{"compound": "Cs2AmO2F4", "space_group": "C2/m", "method": "DFT (r2SCAN)", "quadrupole coupling size (O) [MHz]": 2.67, "highest NQR line (O) [MHz]": 0.795, "field gradient Vzz (F) [×10²¹ V/m²]": 5.06, "field gradient's asymmetry (F)": 0.63}
{"compound": "BaSr2LaIn4", "space_group": "R-3m, No. 166", "method": "DFT (r2SCAN)", "quadrupole coupling size (Sr) [MHz]": 9.23, "highest NQR line (Sr) [MHz]": 1.54, "field gradient Vzz (La) [×10²¹ V/m²]": -3.70, "field gradient's asymmetry (La)": 0.00, "quadrupole coupling size (La) [MHz]": 18.4, "highest NQR line (La) [MHz]": 3.95}
{"compound": "NbFe4B2", "space_group": "Cmmm, No. 65", "method": "DFT (r2SCAN)", "quadrupole coupling size (B) [MHz]": 0.494, "highest NQR line (B) [MHz]": 0.247}
{"compound": "BaNiIn2", "space_group": "Cmcm", "method": "DFT (r2SCAN)", "quadrupole coupling size (Ni) [MHz]": 7.40, "highest NQR line (Ni) [MHz]": 4.08, "field gradient Vzz (In) [×10²¹ V/m²]": 9.19, "field gradient's asymmetry (In)": 0.14, "quadrupole coupling size (In) [MHz]": 172, "highest NQR line (In) [MHz]": 28.5}
{"compound": "ScNi2RhB", "space_group": "P4/mmm", "method": "DFT (r2SCAN)", "quadrupole coupling size (Ni) [MHz]": 3.14, "highest NQR line (Ni) [MHz]": 1.74, "field gradient Vzz (Rh) [×10²¹ V/m²]": -5.35, "field gradient's asymmetry (Rh)": 0.00, "field gradient Vzz (B) [×10²¹ V/m²]": -0.06, "field gradient's asymmetry (B)": 0.00}
{"compound": "ScPd4Ag3", "space_group": "I4/mmm, No. 139", "method": "DFT (r2SCAN)", "quadrupole coupling size (Pd) [MHz]": 100, "highest NQR line (Pd) [MHz]": 29.1}
{"compound": "Zr2CoIr3Si4", "space_group": "P-4m2, No. 115", "method": "DFT (r2SCAN)", "quadrupole coupling size (Co) [MHz]": 31.7, "highest NQR line (Co) [MHz]": 6.80}
{"compound": "BaCuCm2O5", "space_group": "P4/mbm", "method": "r2SCAN+U", "quadrupole coupling size (Cu) [MHz]": 5.20, "highest NQR line (Cu) [MHz]": 2.72}
{"compound": "KInSn2Br6", "space_group": "C2/c, No. 15", "method": "r2SCAN+rVV10", "quadrupole coupling size (In) [MHz]": 47.9, "highest NQR line (In) [MHz]": 7.69, "field gradient Vzz (Sn) [×10²¹ V/m²]": -8.47, "field gradient's asymmetry (Sn)": 0.68}
{"compound": "TiNbV", "space_group": "P4/nmm, No. 129", "method": "DFT (r2SCAN)", "quadrupole coupling size (Nb) [MHz]": 1.77, "highest NQR line (Nb) [MHz]": 0.295, "field gradient Vzz (V) [×10²¹ V/m²]": 0.34, "field gradient's asymmetry (V)": 0.00, "quadrupole coupling size (V) [MHz]": 0.429, "highest NQR line (V) [MHz]": 0.092}
{"compound": "PbY2O2", "space_group": "I4/mmm, No. 139", "method": "DFT (r2SCAN)", "quadrupole coupling size (O) [MHz]": 0.758, "highest NQR line (O) [MHz]": 0.227}
{"compound": "Tl2PdI2Cl2", "space_group": "Pmm2", "method": "r2SCAN+rVV10", "quadrupole coupling size (Cl) [MHz]": 25.7, "highest NQR line (Cl) [MHz]": 12.9}
{"compound": "NH4BPO4F", "space_group": "P213, No. 198", "method": "DFT (r2SCAN)", "quadrupole coupling size (B) [MHz]": 0.143, "highest NQR line (B) [MHz]": 0.071, "field gradient Vzz (P) [×10²¹ V/m²]": -3.43, "field gradient's asymmetry (P)": 0.00, "field gradient Vzz (F) [×10²¹ V/m²]": 14.7, "field gradient's asymmetry (F)": 0.00}
{"compound": "Ba2CaCuGa2F14", "space_group": "C2/c, No. 15", "method": "r2SCAN+U", "quadrupole coupling size (Ca) [MHz]": 2.34, "highest NQR line (Ca) [MHz]": 0.463, "field gradient Vzz (Cu) [×10²¹ V/m²]": -20.9, "field gradient's asymmetry (Cu)": 0.77, "quadrupole coupling size (Cu) [MHz]": 111, "highest NQR line (Cu) [MHz]": 60.7}
{"compound": "ReTc", "space_group": "P-6m2", "method": "DFT (r2SCAN)", "quadrupole coupling size (Tc) [MHz]": 17.2, "highest NQR line (Tc) [MHz]": 2.87}
{"compound": "Ti3V2Zn", "space_group": "P4/mmm, No. 123", "method": "DFT (r2SCAN)", "quadrupole coupling size (Zn) [MHz]": 3.88, "highest NQR line (Zn) [MHz]": 1.16}
{"compound": "LiCe2NiS5", "space_group": "Cmc21, No. 36", "method": "DFT (r2SCAN)", "quadrupole coupling size (Ni) [MHz]": 17.2, "highest NQR line (Ni) [MHz]": 9.88}
{"compound": "Rb2LiCoH6", "space_group": "P-3m1, No. 164", "method": "DFT (r2SCAN)", "quadrupole coupling size (Li) [MHz]": 0.330, "highest NQR line (Li) [MHz]": 0.165, "field gradient Vzz (Co) [×10²¹ V/m²]": 0.64, "field gradient's asymmetry (Co)": 0.00, "quadrupole coupling size (Co) [MHz]": 6.53, "highest NQR line (Co) [MHz]": 1.40}
{"compound": "C2H5Li2NO6S", "space_group": "Pna21, No. 33", "method": "r2SCAN+rVV10", "quadrupole coupling size (S) [MHz]": 1.88, "highest NQR line (S) [MHz]": 0.963}
{"compound": "Mg2NbN3", "space_group": "Cmc21, No. 36", "method": "DFT (r2SCAN)", "quadrupole coupling size (Nb) [MHz]": 46.9, "highest NQR line (Nb) [MHz]": 7.49}
{"compound": "AgSnSbTe3", "space_group": "P21/m, No. 11", "method": "r2SCAN+rVV10", "quadrupole coupling size (Sb) [MHz]": 22.6, "highest NQR line (Sb) [MHz]": 6.74}
{"compound": "Mg5InGa", "space_group": "P4/mmm, No. 123", "method": "DFT (r2SCAN)", "quadrupole coupling size (Ga) [MHz]": 23.4, "highest NQR line (Ga) [MHz]": 11.7}
{"compound": "SrTiO3 (strontium titanium trioxide)", "space_group": "P21/m, No. 11", "method": "DFT (r2SCAN)", "quadrupole coupling size (Ti) [MHz]": 24.2, "highest NQR line (Ti) [MHz]": 4.85}
{"compound": "CsCaPuBr6", "space_group": "P-31c, No. 163", "method": "r2SCAN+U", "quadrupole coupling size (Ca) [MHz]": 0.105, "highest NQR line (Ca) [MHz]": 0.023, "field gradient Vzz (Br) [×10²¹ V/m²]": -7.70, "field gradient's asymmetry (Br)": 0.80, "quadrupole coupling size (Br) [MHz]": 57.4, "highest NQR line (Br) [MHz]": 31.6}